First-principles data

formula	symmetry	theory	V/N [Å³/atom]
Sr2BiSbV2O10	P1	r2SCAN	15.8